Calculated properties

With r2SCAN meta-GGA, we obtain for a MgSr₂TeO₆(311̄) slab (C2/m, monoclinic) a surface energy of 1.36 J/m^2. Calculations on Sn₂Hg₃Ag₄Se₉ (P1, triclinic) with DD-r2SCANH with spin-orbit coupling yield a computed Eg of 1.01 eV. Calculations on TlOH·H₂O (P2₁/c, monoclinic) with rev-vdW-DF2 yield a ΔHf of -0.94 eV/atom. Calculations on SnSbSe (C2/m, monoclinic) with r2SCAN+rVV10 yield a computed Eg of 0.31 eV. With r2SCAN+U, we obtain for CrTlO₃ (Pnma, orthorhombic) a computed Eg (direct) of 0.74 eV. With the RPA on the bulk modulus (on r2SCAN's orbitals), we obtain for Mg₄SrGe₃ (P4/mmm, tetragonal) a bulk modulus K calculated within the RPA of 55.4 GPa. Calculations on Pt₂MnTi (P4/mmm, tetragonal) with r2SCAN+DMFT at 600 K with a fixed double counting, paramagnetic yield an energy gap from paramagnetic DMFT of 0.0 eV, a largest instantaneous local magnetic moment along one axis from DMFT of 3.12 μB and a max. long-lived local moment mz (DMFT, PM phase) of 2.73 μB. With AFQMC on cohesion (with the RPA's size correction), we obtain for CaB₂C₂ (I4/mcm, tetragonal) an AFQMC cohesive energy of 6.16 eV/atom and a relative correlation contribution to the cohesive energy of 27 %. Calculations on a BeTa₂Si(112̄) slab (P2₁/m, monoclinic) with r2SCAN meta-GGA yield a surface energy of 2.72 J/m^2. With r2SCAN+rVV10, we obtain for a HfEuF₇(001) slab (P2₁/m, monoclinic) an ionisation energy of 9.39 eV. Calculations on a Ga₂AgTb(210) slab (Pnma, orthorhombic) with r2SCAN meta-GGA yield a surface energy of 1.13 J/m^2. With r2SCAN+U, we obtain for Mo₂MgLa₄O₁₂ (P1̄, triclinic) a largest atom-resolved magnetic moment of 0.49 μB, a spontaneous magnetization of 0.00 T and an energy change from FM to the most stable non-FM ordering of -1.3 meV per magnetic atom.